Simulation summary

Al1 As1 P2 Sb2 (space group I4/mmm) by r2SCAN => atomic volume 20.8 A^3/atom